Simulation summary

formula; space group; case; method; remark; result
amorphous SiO2 with 4.1 OH groups per square nanometer; -; "reaction O-H* + O-PCl2* → (O)2PCl* + HCl (later ligand exchange; following O-H* + PCl3 → O-PCl2* + HCl; the grafted P is bonded to one O of the surface), 1.45 nm² surface cell"; r2SCAN+rVV10; one patch of a glass that a learned potential made; "ZPE correction to the barrier -0.03 eV; zero-point vibrational contribution to the energy of reaction to the separated products -0.12 eV"
AlN; P63mc; recoiling Al atom, wurtzite structure, bonded to 4 N, 192-atom cell at 0 K, kicked about 3° off [0001], 3° from pointing at a bonded neighbour, on a line that passes 0.1 Å from the N atom 1.9 Å ahead, one trajectory after a recoil of 106 eV; r²SCAN; not checked against measurements; maximum potential energy along the trajectory relative to the perfect crystal 74.61 eV
molybdenum (Mo); Im-3m; randomly placed Zr atoms on Mo sites, 12.0 for every 100 atomic sites of the perfect crystal; GGA-PBEsol; -; "theoretical density 10.0 g/cc; volumetric strain with respect to the ideal crystal with an equal number of sites (error bar of at least 0.5 percentage points) 3.6 %"
bare GaN(10-10); -; ordered monolayer of the carboxylic acid C5H10O2 (R-COOH → RCOO* + H*, R = butyl, H* on a surface anion), 3.04 molecules per nm², 1 per cell; rev-vdW-DF2; not checked against measurements; "ΔE_rxn per molecule (vs uncoated surface + gas, negative if favourable) -3.69 eV; SAM formation energy per area vs the unfunctionalized surface and gas-phase precursor (favorable when negative) -11.2 eV/nm²"
amorphous In-Ga-Zn oxide (In:Ga:Zn = 2:1:2); -; In atom (bonded to 4 O at 2.00 to 2.10 Å) (the lower in coupling of 2 such), defect-free, quenched sample 6; r2SCAN with semicore states; "such values missed their lab check, which had only other elements; a learned potential made the glass"; C_Q (e²qQ/h) of ¹¹⁵In -271 MHz
Si(111), with one Cl on each top Si atom; -; etch step (*Si)3SiCl + NH3(g) → (*Si)3Si(NH2) + HCl(g) (NH3 replacing Cl), 1.15 nm² cell; r2SCAN+rVV10; -; change in outward dipole moment per cell after the reaction step and removal of any gaseous product, relative to the surface before the step 0.15 e Å
monoclinic ZrO2; P21/c; La on Zr's site next to a vacancy of O, charge -2, spin 1/2, on the O site with 3 Zr at a mean 2.09 Å, about C1 symmetry, nucleus: Zr with 6 O at 2.16 to 2.46 Å, with the most spin; DD-PBE0 on HSE06 geometries; not checked against measurements; quadrupolar coupling constant of ⁹¹Zr -35.6 MHz
the gas-phase ion-pair formation e⁻ + CoCp(chd) → Co(chd)⁺ + Cp⁻ + e⁻; -; chd: 1,3-cyclohexadiene; r2SCAN-D4//ωB97X-D3(BJ); not checked against measurements; 0 K thermochemical threshold energy 8.85 eV